Calculated properties

Task: estimate the DFT (PBEsol) result for the step along [1-11] on the (110) surface of NiAl in Pm-3m (unreconstructed, one layer high, from the vicinal (4 3 -1) surface with terraces 8.2 Å wide, for the Ni atom with 12 neighbours within 2.98 Å).
Answer: displacement Δz from the ideal bulk site along the outward normal of the vicinal surface 0.04 Å, average bond length change relative to bulk 0.1 % and ε_d − E_F (occupied states only) -2.13 eV

Q: What does DFT (PBEsol) give for the step (edge ∥ [010]) on the (100) surface (Al termination) of Ru-Al compound RuAl in No. 221 (vicinal (201), terrace width = 6.0 Å, step height = 1 layer, unreconstructed, minimum-energy edge termination (PBEsol, midpoint μ), CN_min = 6 (Al), Al excess vs bulk + terraces = 0.5 atoms/period, site: Ru with CN = 13, r_cut = 3.09 Å)?
A: The displacement Δz from the ideal bulk site along the outward normal of the vicinal surface is 0.02 Å, the average bond length change relative to bulk is -0.4 % and the ε_d − E_F (occupied states only) is -2.30 eV.

Task: estimate the DFT (r2SCAN) result for the (110) facet of titanium nitride TiN in No. 225 (16.5 Å thick slab, relaxed (1×1) surface cell, cleaved between planes 1.50 Å apart, both surfaces terminated by Ti and N, N atom 1.43 Å below the topmost atom) (remark: r2SCAN probably overstates the clean faces' magnetism).
Answer: z − z_bulk (z along the outward surface normal) 0.02 Å, in-plane displacement from the bulk position 0.00 Å, QTAIM atomic charge -1.84 e and d_min(N-Ti) 1.98 Å

Task: estimate the DFT (PBEsol) result for the step along [001] on the (110) surface of Cu in Fm-3m (unreconstructed, one layer high, from the vicinal (430) surface with terraces 8.8 Å wide, mean over the Cu atoms with 7 neighbours within 3.03 Å).
Answer: displacement Δz from the ideal bulk site along the outward normal of the vicinal surface -0.07 Å, average bond length change relative to bulk -1.8 % and ε_d − E_F (occupied states only) -2.38 eV